Computed values

gaseous MnO3, name: manganese trioxide; binary-encounter-Bethe (BEB) theory on Hartree-Fock orbitals with an ωB97M-V threshold (remark: not checked against measurements; its ionization threshold is unsure); total cross section for ionization by electron impact at 20 eV 1.10 Å²; total cross section for ionization by electron impact at 30 eV 3.04 Å²